DFT results

tetragonal SrAg2S2 (I4/mmm) / PBEsol / lattice parameter a: 3.921 Å / lattice constant c: 13.32 Å / mass per unit volume: 5.959 g/cm³ / avg. NN distance r_NN: 2.756 Å
Ni3Ag2In (C2), at 10 GPa / r²SCAN / lattice parameter a: 8.221 Å / b-axis lattice constant: 4.477 Å / lattice constant c: 5.137 Å / mass per unit volume: 10.44 g/cm³ / avg. NN distance r_NN: 2.559 Å / minimum distance from Ni to its nearest neighbors: 2.524 Å
tetragonal Ti4AgAl5 (P4/mmm), uniaxially strained by +0.8% along [001] / r²SCAN / lattice parameter a: 2.830 Å / lattice constant c: 20.14 Å / mass per unit volume: 4.471 g/cm³ / avg. NN distance r_NN: 2.818 Å / minimum distance from Ag to its nearest neighbors: 2.830 Å / maximum first-shell Ag–neighbour separation r_max: 2.846 Å
Ba7Sb3N2 (I4/mmm), at 1.5 GPa / r²SCAN / lattice parameter a: 5.311 Å / lattice constant c: 29.04 Å / mass per unit volume: 5.492 g/cm³ / avg. NN distance r_NN: 2.957 Å / minimum distance from Ba to its nearest neighbors: 2.656 Å / maximum first-shell Ba–neighbour separation r_max: 3.014 Å
monoclinic TaNb2Mo3 (P2/m), biaxially strained by -1% in the (001) plane / r²SCAN / lattice parameter a: 2.793 Å / b-axis lattice constant: 4.442 Å / lattice constant c: 8.029 Å / mass per unit volume: 10.91 g/cm³ / avg. NN distance r_NN: 2.743 Å / minimum distance from Mo to its nearest neighbors: 2.741 Å
rhombohedral Rh2CoPtAl4 (R-3m), biaxially strained by +2% in the (0001) plane / PBEsol / lattice parameter a: 4.273 Å / lattice constant c: 20.30 Å / mass per unit volume: 8.811 g/cm³ / avg. NN distance r_NN: 2.488 Å / minimum distance from Al to its nearest neighbors: 2.444 Å / maximum first-shell Al–neighbour separation r_max: 3.101 Å
Mo2ReS4Se2 (Cm) / r2SCAN+D3(BJ) / lattice parameter a: 12.59 Å / b-axis lattice constant: 3.237 Å / lattice constant c: 9.672 Å / mass per unit volume: 6.527 g/cm³ / avg. NN distance r_NN: 2.414 Å / lattice parameter β (conventional cell): 120.9 degrees
orthorhombic Mn4CoPdNi2 (Cmmm), 10 GPa / PBEsol / lattice parameter a: 4.868 Å / b-axis lattice constant: 9.624 Å / lattice constant c: 3.579 Å / mass per unit volume: 9.951 g/cm³ / avg. NN distance r_NN: 2.301 Å / avg. NN distance at the Co site (12 neighbors): 2.439 Å
monoclinic Hf3CdHg2Ga6 (C2/m), 9 GPa / r²SCAN / lattice parameter a: 9.781 Å / b-axis lattice constant: 5.865 Å / lattice constant c: 7.043 Å / mass per unit volume: 12.08 g/cm³ / avg. NN distance r_NN: 2.839 Å / minimum distance from Hg to its nearest neighbors: 2.848 Å
Ca3LaPd4 (P4/mmm) / PBEsol / lattice parameter a: 3.537 Å / lattice constant c: 13.87 Å / mass per unit volume: 6.554 g/cm³ / avg. NN distance r_NN: 3.028 Å
Ca5Se4Te (I4/m) / HSE06 / lattice parameter a: 9.538 Å / lattice constant c: 6.051 Å / mass per unit volume: 3.885 g/cm³ / avg. NN distance r_NN: 2.947 Å
trigonal PdNi2InSb (P3m1), biaxially strained by +3% in the (0001) plane / r²SCAN / lattice parameter a: 4.326 Å / lattice constant c: 5.260 Å / mass per unit volume: 8.968 g/cm³ / avg. NN distance r_NN: 2.557 Å / minimum distance from In to its nearest neighbors: 2.599 Å / maximum first-shell In–neighbour separation r_max: 2.861 Å
triclinic C10H10Cl2CdN6O2 (P-1), 1 GPa / r2SCAN+D3(BJ) / lattice parameter a: 3.645 Å / b-axis lattice constant: 6.306 Å / lattice constant c: 14.09 Å / mass per unit volume: 2.273 g/cm³ / avg. NN distance r_NN: 1.273 Å / minimum distance from Cd to its nearest neighbors: 2.402 Å
tetragonal TiFe2In (P4/mmm), up-up-down-down spin configuration / PBEsol / lattice parameter a: 3.006 Å / lattice constant c: 5.991 Å / mass per unit volume: 8.419 g/cm³ / avg. NN distance r_NN: 2.553 Å
rhombohedral Mg2SnHg2S5 (R3m), 8 GPa / r²SCAN / lattice parameter a: 3.731 Å / lattice constant c: 46.41 Å / mass per unit volume: 6.491 g/cm³ / avg. NN distance r_NN: 2.611 Å / minimum distance from S to its nearest neighbors: 2.534 Å / maximum first-shell S–neighbour separation r_max: 2.788 Å
Sc3RuCoGa4 (P-6), -2.4% biaxial strain in the (0001) plane / r²SCAN / lattice parameter a: 7.055 Å / lattice constant c: 3.349 Å / mass per unit volume: 6.601 g/cm³ / avg. NN distance r_NN: 2.584 Å / minimum distance from Sc to its nearest neighbors: 2.630 Å / maximum first-shell Sc–neighbour separation r_max: 3.349 Å